Simulation summary

α-vanadium(V) oxide, N_O (1-fold site), doped with 10% nitrogen / PBE+D3(BJ) / net spin moment of the cell: 1 μB
Mg3Cd2ZnSe6 (Cm), P substituting for Se (site 5 of 6), 5.56% P / DFT-PBEsol / net spin moment of the cell: 0.978 μB / largest spin moment on one atom: 0.254 μB
AlGa2PAs2 (No. 156), Sn_As (next to 4 Ga), substituted fraction x = 1/8 / hybrid DFT (HSE06) (remark: doubtful) / net spin moment of the cell: 0.000 μB / largest spin moment on one atom: 0.000 μB
ZnK4P2 (No. 166), V_P^×, 28 atoms per supercell / PBEsol+D3 (remark: doubtful: the moment doesn't fit the electron count, so bands are partly filled on this k-mesh) / net spin moment of the cell: 0.684 μB / largest spin moment on one atom: 0.096 μB
ordered CoGe0.25Si0.75 (No. 146), Mn_Co (next to 6 Co, 1 Ge and 6 Si), substituted fraction x = 1/16 / DFT-PBE (remark: doubtful: the moment doesn't fit the electron count, so bands are partly filled on this k-mesh) / net spin moment of the cell: 1.8 μB / largest spin moment on one atom: 0.680 μB
ordered Ga0.5Al1.5O3 (No. 146), V_Ga^×, 40 atoms per supercell / PBEsol+D3 / net spin moment of the cell: 3 μB / largest spin moment on one atom: 0.435 μB
Al5ScN6 (No. 12), C_N (site 2 of 2), substituted fraction x = 1/18 / DFT-PBEsol (remark: doubtful) / net spin moment of the cell: 0.107 μB / largest spin moment on one atom: 0.020 μB
Ga3B2As5 (Cm), neutral B interstitial, 30-atom cell / DFT-PBEsol (remark: doubtful: the moment doesn't fit the electron count, so bands are partly filled on this k-mesh) / net spin moment of the cell: 0.712 μB / largest spin moment on one atom: 0.132 μB
HfZrSi2O8 (I-4), F substituting for O (site 1 of 2), 1 in 16 / DFT-PBE / net spin moment of the cell: 1 μB / largest spin moment on one atom: 0.291 μB
CoAl2O4 (Fd-3m), Mn substituting for Co, 1 in 4 / DFT-PBEsol / net spin moment of the cell: 2 μB / largest spin moment on one atom: 4.213 μB
ZnMg2O3 (No. 164), Ga_Zn, substituted fraction x = 1/4 / r2SCAN+rVV10 (remark: doubtful) / net spin moment of the cell: 0.122 μB / largest spin moment on one atom: 0.051 μB
ordered Sn0.2Si0.8C (No. 82), V_Si^×, 30 atoms per supercell / DFT (LDA) / net spin moment of the cell: 1.999 μB / largest spin moment on one atom: 0.263 μB
magnesium chromite (No. 141), Cl_O, substituted fraction x = 1/16 / r2SCAN+rVV10 (remark: doubtful) / net spin moment of the cell: 0.289 μB / largest spin moment on one atom: 2.583 μB
beta-Si3N4 (P63/m), C substituting for N (site 2 of 2), 12.5% C / DFT-PBEsol (remark: doubtful) / net spin moment of the cell: 0.111 μB / largest spin moment on one atom: 0.047 μB
Ga3AlAs4 (P3m1), neutral As vacancy (site 1 of 4), 32-atom cell / DFT-PBEsol (remark: doubtful: the moment doesn't fit the electron count, so bands are partly filled on this k-mesh) / net spin moment of the cell: 0.667 μB / largest spin moment on one atom: 0.044 μB
ordered AlSe0.75S0.25 (No. 156), As_S, substituted fraction x = 1/4 / HSE03 (remark: doubtful) / net spin moment of the cell: 0.985 μB
ordered InSe0.75S0.25, Cd_In (site 4 of 4) in a sheet, doped with 6.25% cadmium / DFT-PBEsol / net spin moment of the cell: 1 μB / largest spin moment on one atom: 0.078 μB
ordered Rb2S0.5Te0.5 (No. 166), V_Rb^× (4-fold site), 24 atoms per supercell / DFT (r2SCAN) / net spin moment of the cell: 1 μB / largest spin moment on one atom: 0.139 μB
B2PN (No. 115), O_P, substituted fraction x = 1/8 / DFT (r2SCAN) / net spin moment of the cell: 1 μB / largest spin moment on one atom: 0.186 μB
Bi2Pt2YGd (No. 160), Zr_Y, substituted fraction x = 1/4 / DFT-PBEsol (remark: doubtful) / net spin moment of the cell: 27.7 μB / largest spin moment on one atom: 6.786 μB
Ga2In2Se3Te (No. 156), P_Se (site 3 of 3), doped with 16.7% phosphorus / rSCAN (remark: doubtful) / net spin moment of the cell: 0.110 μB / largest spin moment on one atom: 0.025 μB
BaSb2O6 (P-31m), neutral Sb interstitial, 27-atom cell / DFT-PBE / net spin moment of the cell: 1 μB / largest spin moment on one atom: 0.255 μB
manganese dioxide (No. 102), Cl_O, substituted fraction x = 1/24 / DFT-PBE (remark: doubtful) / net spin moment of the cell: 0.468 μB / largest spin moment on one atom: 2.688 μB
zinc-blende gallium bismuthide, Ti_Ga, substituted fraction x = 1/16 / DFT-PBE (remark: doubtful) / net spin moment of the cell: 0.612 μB / largest spin moment on one atom: 0.608 μB
orthorhombic LGSe, Sb_Se (site 1 of 2), substituted fraction x = 1/16 / revTPSS / net spin moment of the cell: 1 μB / largest spin moment on one atom: 0.308 μB
SnZrBa2O6 (No. 87), V_Ba^×, 30 atoms per supercell / DFT-PBE (remark: doubtful: the moment doesn't fit the electron count, so bands are partly filled on this k-mesh) / net spin moment of the cell: 1.102 μB / largest spin moment on one atom: 0.088 μB
Ga2InScO6 (No. 164), Sc_i^×, 30 atoms per supercell / hybrid DFT (HSE06) (remark: doubtful) / net spin moment of the cell: 0.333 μB / largest spin moment on one atom: 0.025 μB
Al4GeO8 (No. 12), Zn_Al (4-fold site), doped with 25% zinc / DFT (LDA) (remark: doubtful: the moment doesn't fit the electron count, so bands are partly filled on this k-mesh) / net spin moment of the cell: 0.572 μB / largest spin moment on one atom: 0.243 μB
Si7Ge (P-43m), Sb substituting for Ge, 1 in 4 / WC (remark: doubtful) / net spin moment of the cell: 0.002 μB / largest spin moment on one atom: 0.000 μB
ordered inverse spinel zinc orthotitanate, Au_Zn (6-fold site), substituted fraction x = 1/8 / LDA+U (remark: doubtful: the k-mesh, or the interpolation on it, may be too coarse) / net spin moment of the cell: 0.110 μB / largest spin moment on one atom: 0.053 μB
theta-aluminum oxide, Zr_Al (4-fold site), substituted fraction x = 1/12 / DFT-PBE / net spin moment of the cell: 1 μB
Sn3S4Se2, P_S (site 2 of 4) in a sheet, substituted fraction x = 1/12 / DFT-PBEsol (remark: doubtful) / net spin moment of the cell: 0.500 μB / largest spin moment on one atom: 0.081 μB